IrNi5 [C2/m], neutral Ni vacancy (site 2 of 3), 36-atom cell by r²SCAN → mean outward displacement of first-shell atoms from the defect site -0.016 Å, maximum atomic displacement in the host lattice 0.034 Å
AgInS2O8 [C2/m] by PBEsol+D3 (remark: doubtful) → hole effective mass (harmonic mean over directions) 4.099 mₑ
In5Al3As8 [Cm], substitutional Ge impurity at the Al site (GeAl) (site 2 of 3), site fraction 1/6 by MS1 (remark: doubtful: it includes the strain energy of another functional's geometry) → substitution energy E_sub 1.77 eV
In3Ga2Al2As7 [P1], neutral As-on-Ga antisite (AsGa) (site 2 of 2), 28 atoms per supercell by r2SCAN+D4 → computed maximum bandgap in the neighbourhood of the Fermi energy 0.315 eV, computed occupied-unoccupied gap 0.315 eV
ZrTi2SnS8 [P3m1], neutral Ti vacancy defect (VTi) (site 2 of 2), 36 atoms per supercell by r2SCAN+D3(BJ) → mean outward displacement of first-shell atoms from the defect site -0.130 Å
Ba5Ca [Amm2], (010) surface, 8.5 Å film by DFT-LDA (remark: doubtful) → work function 1.05 eV
MgCu6O8 [Fm-3m], neutral native Mg interstitial (Mg_i), 30 atoms per supercell by GGA-PBEsol → density of states N(E) averaged over approximately EF ± 0.4 eV 0.418 states/eV per atom
Mn2Cl2BrI [Cm], In substituting for Mn (next to 3 Br and 3 Cl), 1 in 8 by Hartree-Fock → total spin moment per cell 4 Bohr magnetons, highest spin magnetic moment among all atomic sites 4.790 Bohr magnetons
TaNb2W2Si10 [Fmmm], (010) slab, 8.0 Å slab by vdW-DF-cx → work function 4.41 eV
La2Y3ScTe6 [P-1] by r2SCAN+D3(BJ) → density of states N(E) averaged over approximately EF ± 0.4 eV 0.665 states/eV per atom
TiFeCoGa [F-43m], (110) surface, 6.1 Å film by GGA-PBEsol → surface energy 2.60 J/m²
Sc8GeAs5 [I-4], neutral Sc vacancy defect (VSc) (site 2 of 2), 28 atoms per supercell by r2SCAN+SOC → density of states N(E) averaged over approximately EF ± 0.4 eV 0.748 states/eV per atom
AuCuAl [Ama2], substitutional Pd impurity at the Au site (PdAu), site fraction 1/12 by optPBE-vdW → density of states N(E) averaged over approximately EF ± 0.4 eV 0.269 states/eV per atom
PdAu5In2 [Pbam], substitutional Zn impurity at the In site (ZnIn), 6.25% Zn doping by r²SCAN → density of states N(E) averaged over approximately EF ± 0.4 eV 0.316 states/eV per atom
InPb2I5 [Fmmm], neutral Pb vacancy defect (VPb) (site 2 of 2), 32-atom supercell, referenced to the pure elements by r²SCAN (remark: doubtful: the cell's symmetry or starting geometry may have kept it from a lower structure) → ΔEf 2.92 eV
SrLa2AlO [P4/mmm], neutral native La interstitial (La_i), 30-atom supercell, referenced to the pure elements by r²SCAN → ΔEf 2.92 eV
hexagonal close-packed elemental tin by r²SCAN → density of states N(E) averaged over approximately EF ± 0.2 eV 0.480 states/eV per atom, avg. Fermi velocity vF 13.31 10⁵ m/s
YSc2GaC [P4/mmm] by r2SCAN+D3(BJ) → computed Eg 0.00 eV
TaWV2S8 [P-6m2] by optPBE-vdW → density of states N(E) averaged over approximately EF ± 0.4 eV 0.394 states/eV per atom, spin polarization around the Fermi energy -24.54 %, highest spin magnetic moment among all atomic sites 0.867 Bohr magnetons
HfZrSe6 [P-1] by MS1 (remark: doubtful: it includes the strain energy of another functional's geometry) → formation energy from the elements -1.08 eV per atom
Ca3SnF2 [Cmcm], neutral F vacancy, 24-atom cell by DFT-LDA (remark: doubtful) → computed maximum bandgap in the neighbourhood of the Fermi energy 0.415 eV
Cd4Hg3S6Se [R3m], neutral S vacancy defect (VS) (site 1 of 6), 42-atom supercell, referenced to the pure elements by TM (remark: doubtful: it includes the strain energy of another functional's geometry) → ΔEf 2.65 eV
Heusler ScPd2In [Fm-3m], (110) slab, 6.9 Å slab by rVV10 → work function 4.35 eV
Ca2MgIn6 [P-3m1], (10-10) slab, 11.1 Å slab by HSE (remark: doubtful) → density of states N(E) averaged over approximately EF ± 0.2 eV 0.322 states/eV per atom
Y8GeAs4S3 [R-3m], Sn substituting for As (site 2 of 2), 1 in 8 by r²SCAN → cell length a 8.157 Å, unit-cell parameter c 19.92 Å, ⟨d⟩ from the doped site to its 6 NNs 2.945 Å, relative change in volume per atom 1.555 %
Y2SSe2 [Immm] by GLLB-SC → hole effective mass (harmonic mean over directions) 0.501 mₑ
SrLa2Cu6, slab model of the (10-10) surface, film thickness ca. 13 Å, Miller–Bravais indices {11-20} in the hexagonal parent, Li substitution at the outermost Cu positions by HISS → magnetic moment 0.14 Bohr magnetons per atom
fluorite-type PtSn2 [Fm-3m], (311) surface, 7.8 Å film by DFT-LDA → density of states N(E) averaged over approximately EF ± 0.2 eV 0.422 states/eV per atom
CsAlH2 [Cmcm] by GGA-PBEsol → electron effective mass 0.29 mₑ
Fe2CoPt7Ni4 [P4mm] by SevenNet-l3i5 (machine-learned potential) → B0 180 GPa
K2IrO4 [C2/m] by OFR2 (remark: doubtful: differences from other cells or methods may come from unequal k-meshes, smearings or other settings) → highest spin magnetic moment among all atomic sites 0.457 Bohr magnetons
Hf4AlC2Se [P-6m2], neutral Se-on-C antisite (SeC), 32 atoms per supercell by r²SCAN → density of states N(E) averaged over approximately EF ± 0.4 eV 0.258 states/eV per atom